{"compound": "Zn3Ga2(SeO3)6", "space_group": "P21/c", "method": "r²SCAN", "principal EFG component Vzz at the Ga site [×10²¹ V/m²]": 3.81, "η of the EFG at Ga": 0.24, "unsigned quadrupole coupling constant (QCC) of Ga [MHz]": 15.7, "Ga NQR frequency ν_NQR (highest line) [MHz]": 7.95}
{"compound": "PdNiSc2", "space_group": "P4/mmm", "method": "r²SCAN", "unsigned quadrupole coupling constant (QCC) of Ni [MHz]": 2.81, "Ni NQR frequency ν_NQR (highest line) [MHz]": 1.40, "principal EFG component Vzz at the Pd site [×10²¹ V/m²]": -1.51, "η of the EFG at Pd": 0.00, "unsigned quadrupole coupling constant (QCC) of Pd [MHz]": 24.1, "Pd NQR frequency ν_NQR (highest line) [MHz]": 7.23}
{"compound": "InAg2Sc3", "space_group": "P4/mmm", "method": "r²SCAN", "reflectance (λ = 450 nm) [%]": 40, "reflectance (λ = 550 nm) [%]": 45, "reflectance (λ = 633 nm) [%]": 50, "reflectance (λ = 650 nm) [%]": 51}
{"compound": "Y4PtPS2", "space_group": "P2/m", "method": "r²SCAN", "bare plasma frequency ωpl [eV]": 2.67, "square root of the mean-square Fermi velocity [×10⁵ m/s]": 3.40, "resistivity–mean free path product (ρλ) [×10⁻¹⁶ Ω m²]": 24.7, "minimum unscreened plasma frequency [eV]": 2.28, "plasma frequency along the direction where it is highest [eV]": 2.93, "best-axis ρλ [×10⁻¹⁶ Ω m²]": 21.3}